Simulation summary

Sn$_4$SSe$_2$Te [P2/m] was studied in SevenNet-0 (machine-learned potential), where its lowest zone-centre optic mode frequency (negative when imaginary) equals -65.81 cm^-1.
ordered Si$_{0.5}$Ge$_{0.5}$ [P$\bar{6}$m2] was studied in r2SCAN, where its lowest zone-centre optic mode frequency (negative when imaginary) equals 57.10 cm^-1, its mean κ$_{lat}$ (T = 300 K) equals 45.84 W m-1 K-1, its basal-plane (⊥ c) lattice thermal conductivity at T = 300 K equals 55.32 W m-1 K-1, its c-axis lattice thermal conductivity at 300 K equals 26.87 W m-1 K-1 and its average lattice thermal conductivity of the isotopically pure crystal at 300 K equals 50.99 W m-1 K-1.
PbZn3O4 [P-4m2] was studied in BLYP, where its lowest zone-centre optic mode frequency (negative when imaginary) equals 46.86 cm^-1.
GaSe [P6$_3$/mmc] (keeping the GaS lattice) was studied in r²SCAN+D3(BJ), where its lowest zone-centre optic mode frequency (negative when imaginary) equals 29.25 cm^-1.
Li$_2$GeSe$_2$Te [Imm2] was studied in r2SCAN, where its lowest zone-centre optic mode frequency (negative when imaginary) equals 57.88 cm^-1.
Hg$_4$SSe$_2$Te [R3m] was studied in PBEsol, where its lowest zone-centre optic mode frequency (negative when imaginary) equals 17.19 cm^-1.
B3 MgTe (+1.6% biaxial strain parallel to (001)) was studied in r2SCAN, where its lowest zone-centre optic mode frequency (negative when imaginary) equals 231.4 cm^-1, its mean κ$_{lat}$ (T = 300 K) equals 19.72 W m-1 K-1, its basal-plane (⊥ c) lattice thermal conductivity at T = 300 K equals 19.76 W m-1 K-1, its c-axis lattice thermal conductivity at 300 K equals 19.63 W m-1 K-1 and its average lattice thermal conductivity of the isotopically pure crystal at 300 K equals 21.07 W m-1 K-1.
Within r2SCAN, CsY$_2$TlS$_4$ [P$\bar{6}$m2] (keeping the CsY$_2$TlSe$_4$ lattice) is found to have a lowest zone-centre optic mode frequency (negative when imaginary) of 25.29 cm^-1.